First-principles data

According to r2SCAN on r2SCAN+rVV10 geometries, a surface Mo atom (bonded to 2 O and 10 Mo, and to F of the adsorbate; 1.1 Å below the adsorbate-free surface's top heavy atom) beside the adsorbed product of the step WF6 → WF5* + F* on Mo(110) with one threefold-site O atom per two top-layer Mo atoms (2×1 periodicity) (coverage 0.89 per nm²) (remark: the product may have lower forms) has an initial-state Bader charge of Mo (no core hole) of 0.78 e and a Bader charge on Mo in the core-hole state, including the charge of the hole of 0.32 e.